First-principles data

Ca₂In (P6̄2m)
functional: PET-OMAD-S (machine-learned potential)
formation energy: -0.4 eV/atom

Fe2Pb (P-3m1)
functional: PET-OMat-S (machine-learned potential)
formation energy: 0.5 eV/atom

ZnS2C2Se6F6 (R-3)
functional: r²SCAN+D3(BJ)
formation energy: -0.7 eV/atom

RbAg₂TlSe₂ (C2/m)
functional: PBEsol
formation energy: -0.4 eV/atom

Sr2LiAgIn4Pb2 (Amm2)
functional: r²SCAN
formation energy: -0.4 eV/atom

Hf₂Zr₂C₃O (R3̄m)
functional: optB88-vdW
remark: doubtful: it includes the strain energy of another functional's geometry
formation energy: -1.6 eV/atom

antiperovskite Y₃SnC
functional: PET-OMat-S (machine-learned potential)
formation energy: -0.7 eV/atom

Al3B3N4P2 (P3m1)
functional: rev-vdW-DF2
formation energy: -0.7 eV/atom

Fr3HI2 (P-3m1)
functional: PET-MAD-S 1.6+D3(BJ) (machine-learned potential)
formation energy: -1.3 eV/atom

Ba₂Cd₂AsSbF₂ (P4mm)
functional: PET-MAD-S 1.6 (machine-learned potential)
formation energy: -2.1 eV/atom

ScPb2TaO6 (I4/m)
functional: HSE06
formation energy: -2.4 eV/atom

Cu₃VSe₄ (I4̄2m)
functional: PBEsol
formation energy: -0.3 eV/atom